First-principles data

Calculations on solute Ga atoms in Ti₅Si₃ (P6₃/mcm, no. 193) (chemical potentials bounded by the elemental phases or spontaneous vacancy formation, competing compounds not considered) with optB86b-vdW on r2SCAN geometries (remark: not checked against measurements) yield an activation energy for interstitial diffusion at equilibrium under Ti-rich conditions, referenced to the most stable site of 3.47 eV and an activation energy for interstitial diffusion at equilibrium under Si-rich conditions, referenced to the most stable site of 1.90 eV.
With r2SCAN+rVV10//rev-vdW-DF2, we obtain for the reaction NbI₅* → NbI₄* + I* on Si-terminated NbSi₂(10-12) precovered with 5.2 I per nm² (1.53 nm² of surface per periodic cell) (remark: the same calculation in rev-vdW-DF2 missed its lab check on clean surfaces' barriers; only an estimate, as no saddle converged; it binds differently on the clean surface) a transition-state destabilization relative to the clean surface, both energies referenced to the gas (positive = less stable) of 2.35 eV.
With transition-state theory with Eckart tunneling on ωB97M-V//ωB97X-D3(BJ), we obtain for the gas-phase formation of NbH(CH₃)₂Cl₂ and BH₂CH₃ from Nb(CH₃)₃Cl₂ and BH₃ via ligand exchange (remark: not checked against measurements; part of the path wasn't followed, so the barrier may be higher) a log10(k∞/cm³ molecule⁻¹ s⁻¹) at 100 °C of -16.4, a log10(k∞/cm³ molecule⁻¹ s⁻¹) at 200 °C of -15.6, a log10(k∞/cm³ molecule⁻¹ s⁻¹) at 300 °C of -15.0 and a log10(k∞/cm³ molecule⁻¹ s⁻¹) at 400 °C of -14.6.
Calculations on H₂(ads) on Si-terminated t-WSi₂(112) (O precoverage = 12.1 nm⁻²) (1.24 nm² of surface per periodic cell) with RPBE//rev-vdW-DF2 (remark: the same calculation in rev-vdW-DF2 missed its lab check on clean surfaces; the surface itself rearranges; may include a further rebuilding of the surface) yield a surface binding energy of the adsorbate, Eb (negative if bound) of 0.02 eV and a ΔE_ads relative to the clean surface (positive = weaker adsorption) of 0.01 eV.